We ran DFT-PBE on L21 TiAlRu<sub>2</sub> (remark: doubtful) and found that its electronic density of states near the Fermi level (within about 0.4 eV) is 0.734 states/eV per atom. When ZrMoS<sub>4</sub> [Pmma] is calculated with PBE+D3(BJ), the electronic density of states near the Fermi level (within about 0.4 eV) is 0.550 states/eV per atom. We ran vdW-DF-cx on ordered Ta<sub>0.5</sub>Nb<sub>0.5</sub>Ru<sub>3</sub> [P4/mmm] and found that its electronic density of states near the Fermi level (within about 0.4 eV) is 1.064 states/eV per atom. We ran DFT-PBEsol on Ga substituting for Si (site 1 of 3) in Ge4Si3C [R3m] (1 in 12) and found that its electronic density of states near the Fermi level (within about 0.4 eV) is 0.122 states/eV per atom. When YCoGa<sub>5</sub> [P4/mmm] is calculated with DFT (r2SCAN), the electronic density of states near the Fermi level (within about 0.4 eV) is 0.308 states/eV per atom. We ran r²SCAN+rVV10 on O at the N position (ON) in zincblende MnN [F-43m] (substitution level 1/16) and found that its electronic density of states near the Fermi level (within about 0.4 eV) is 0.719 states/eV per atom, its spin polarization near E<sub>F</sub> is -40.31 %, its total spin moment per cell is 23.55 Bohr magnetons and its maximum site-projected spin moment is 3.018 Bohr magnetons. When Ga at the In position (GaIn) in ordered NiAl<sub>0.75</sub>In<sub>0.25</sub> [Im-3m] (substitution level 1/4) is calculated with DFT (r2SCAN), the electronic density of states near the Fermi level (within about 0.4 eV) is 0.446 states/eV per atom. We ran DFT-PBE on Zr substituting for Hf (3-fold site) in η-Hf3N2 [R-3m] (1 in 21) and found that its electronic density of states near the Fermi level (within about 0.4 eV) is 0.372 states/eV per atom.